Simulation summary

| compound | space group | theory | theoretical E_gap [eV] |
|---|---|---|---|
| TiZrCu | I4mm | HSE06 hybrid DFT | 0.00 |